First-principles data

compound, symmetry, functional, ΔEf [eV atom⁻¹], lab value
Cs₃AuF₆, "I4/m, #87", r²SCAN+rVV10, -2.3, -
LiF, "P6₃/mmc, #194", DFT (r2SCAN), -3.1, "LiF (rock-salt, Fm-3m): formation enthalpy -146.3 kcal/mol"
LiFeTiO4, Imma, r²SCAN+rVV10, -2.5, -
Co₄Ge₂P₇S₃, "P1, #1", DFT (r2SCAN), -0.4, -
KNi₄Se₄, "Cmmm, #65", r²SCAN+rVV10, -0.5, -
LiY₂CuSe₄, "Pm, #6", hybrid DFT (HSE06), -1.7, -
BiUTaO₆, "Pc, #7", DFT (r2SCAN), -2.8, -
Nb₅Au₇, "P6̄m2, #187", DFT (r2SCAN), -0.1, -
Mn₂NF, "I4̄2d, #122", r²SCAN+U, -1.2, -
KPt2AlO6, C2/m, r²SCAN+rVV10, -1.6, -
Cs₂GeI₂Br₄, "I4/mmm, #139", DFT (r2SCAN), -1.2, -
Cs₂AgNiF₆, "Cmcm, #63", r²SCAN+U, -2.3, -